Task: estimate the r2SCAN+rVV10 result for Ga_Sn in tetragonal strontium orthostannate (space group #138) (sublattice concentration 1/4).
Answer: total spin magnetic moment of the cell 1 μ_B and maximum atom-resolved spin moment 0.246 μ_B

Q: What does DFT (LDA) give for the (001) surface of Hf2RuAu6 (space group C2/m) (12.4 Å film)?
A: The electronic density of states near the Fermi level (within about 0.2 eV) is 0.377 states/eV per atom.

Task: estimate the r2SCAN+D3(BJ) result for Lu_Hf (next to 4 S, 1 Se and 1 Te) in monoclinic ordered HfS1.2Se0.4Te0.4 (space group #8) (sublattice concentration 1/10).
Answer: lattice parameter a 22.95 Å, unit-cell parameter b 3.681 Å, c lattice constant 9.291 Å, average distance from the dopant site to its 6 nearest neighbors 2.724 Å and ΔV_atom/V_atom 0.764 %

Task: estimate the DFT-r2SCAN result for a thin (110)-oriented layer of NiSc (~9 Å thick, outermost Ni replaced by Pt).
Answer: WF 3.7 eV